DFT results

Sn3ZnO4 (No. 221) | GGA-PBEsol | DOS near E_F (about ±0.4 eV) 0.218 states/eV per atom
2H-TaSe2 (P63/mmc), neutral O interstitial, 24-atom cell | GGA-PBE | DOS near E_F (about ±0.4 eV) 0.457 states/eV per atom
Ru3Pt (No. 44), neutral Ru-on-Pt antisite defect (RuPt), 36-atom cell | r2SCAN+rVV10+SOC | DOS near E_F (about ±0.4 eV) 1.015 states/eV per atom
ordered Ta0.5Nb0.5N (No. 25), O on the N site (ON) (next to 2 Nb and 4 Ta), 25% O | r²SCAN (remark: doubtful) | DOS near E_F (about ±0.4 eV) 0.306 states/eV per atom
AuBeSb (No. 36), neutral Be-on-Au antisite defect (BeAu), 24-atom cell | revPBE | DOS near E_F (about ±0.4 eV) 0.195 states/eV per atom
Ag2Au3In5 (No. 6) | GGA-PBEsol | DOS near E_F (about ±0.4 eV) 0.332 states/eV per atom
rammelsbergite (NiAs2) (Pnnm), Cu substituting for Ni, 1 in 8 | GGA-PBE | DOS near E_F (about ±0.4 eV) 0.382 states/eV per atom
CoIr (P4/nmm), Mn substituting for Ir (next to 4 Co and 8 Ir), 25% Mn | GGA-PBEsol | DOS near E_F (about ±0.4 eV) 1.276 states/eV per atom | spin polarisation near the Fermi level -30.11 % | net spin magnetisation per cell 9.168 μ_B | highest spin magnetic moment among all atomic sites 2.436 μ_B